DFT results

spinel Rh2MnO4, +6.75% shear strain between [001] and [110] / DFT-PBE / average nearest-neighbor distance ⟨d_NN⟩ 2.050 angstrom / minimum distance from O to its nearest neighbors 2.033 angstrom / first-shell O bond distance (max.) 2.080 angstrom
ordered W0.375Mo0.625 [C2/m], +2.25% shear strain between [001] and [010] / DFT-PBEsol / average nearest-neighbor distance ⟨d_NN⟩ 2.702 angstrom / minimum distance from W to its nearest neighbors 2.703 angstrom / first-shell W bond distance (max.) 2.738 angstrom
magnesium carbonate [R-3c], on the lattice of MgSiO3 / DFT-PBEsol / average nearest-neighbor distance ⟨d_NN⟩ 1.444 angstrom / mean C-site bond distance (CN = 6) 2.015 angstrom
V3Ge [Pm-3n], on the lattice of Cr3Ge / DFT-PBEsol / average nearest-neighbor distance ⟨d_NN⟩ 2.330 angstrom / mean V-site bond distance (CN = 14) 2.631 angstrom
Pb2MnCa [I-4m2], +2% biaxial strain in the (001) plane, other dimensions held / DFT-PBE / average nearest-neighbor distance ⟨d_NN⟩ 3.095 angstrom / minimum distance from Pb to its nearest neighbors 2.860 angstrom / first-shell Pb bond distance (max.) 3.606 angstrom
ZnBaSeTe [R3m], on the lattice of SrZnSeTe / DFT-PBEsol / average nearest-neighbor distance ⟨d_NN⟩ 2.854 angstrom / mean Ba-site bond distance (CN = 6) 3.223 angstrom
ordered Sc0.75Al0.25N [P4/mmm], +2.4% uniaxial strain along [110], other dimensions held / DFT-PBEsol / average nearest-neighbor distance ⟨d_NN⟩ 2.117 angstrom / minimum distance from Sc to its nearest neighbors 2.106 angstrom / first-shell Sc bond distance (max.) 2.287 angstrom
ordered WS1.5Se0.5, two-dimensional structure, +1.5% uniaxial strain along a shortest lattice vector, other dimensions held / DFT-PBEsol / average nearest-neighbor distance ⟨d_NN⟩ 2.417 angstrom / z_max − z_min of the atomic positions 3.273 angstrom / minimum distance from W to its nearest neighbors 2.390 angstrom / first-shell W bond distance (max.) 2.530 angstrom
Na2NiO2 [Immm], +3% uniaxial strain along [100], other dimensions held / DFT-PBEsol / average nearest-neighbor distance ⟨d_NN⟩ 2.068 angstrom / minimum distance from Ni to its nearest neighbors 1.896 angstrom / first-shell Ni bond distance (max.) 1.896 angstrom
NiRuGe2 [P21], -2.4% biaxial strain in the (010) plane, other dimensions held / DFT-PBEsol / average nearest-neighbor distance ⟨d_NN⟩ 2.390 angstrom / minimum distance from Ru to its nearest neighbors 2.398 angstrom / first-shell Ru bond distance (max.) 2.964 angstrom
molybdenum diselenide, two-dimensional structure / DFT-PBE / average nearest-neighbor distance ⟨d_NN⟩ 2.543 angstrom / z_max − z_min of the atomic positions 3.342 angstrom / a-axis length 3.320 angstrom / mean Se-site bond distance (CN = 3) 2.543 angstrom
NbHfN2 [P-6], on the lattice of HfWN2 / DFT-PBE / average nearest-neighbor distance ⟨d_NN⟩ 2.108 angstrom / avg. 1NN shell distance (Nb site) 2.136 angstrom
ZnAl5O8 [F-43m], on the lattice of Fe5ZnO8 / DFT-PBEsol / average nearest-neighbor distance ⟨d_NN⟩ 1.953 angstrom / avg. 1NN shell distance (Al site) 1.977 angstrom
tungsten ditelluride, two-dimensional structure, +1.5% uniaxial strain along a shortest lattice vector / DFT-PBEsol / average nearest-neighbor distance ⟨d_NN⟩ 2.710 angstrom / z_max − z_min of the atomic positions 3.609 angstrom / minimum distance from W to its nearest neighbors 2.710 angstrom / first-shell W bond distance (max.) 2.720 angstrom / in-plane transverse strain -0.242 %
Hf2SnPbO6 [P4/mmm] / DFT-PBEsol (remark: doubtful) / average nearest-neighbor distance ⟨d_NN⟩ 2.218 angstrom / c-axis length 8.202 angstrom / mean Hf-site bond distance (CN = 6) 2.050 angstrom
CsCl-type TlCa, +2.25% shear strain between [001] and [110] / DFT-PBE / average nearest-neighbor distance ⟨d_NN⟩ 3.345 angstrom / minimum distance from Ca to its nearest neighbors 3.345 angstrom / first-shell Ca bond distance (max.) 3.417 angstrom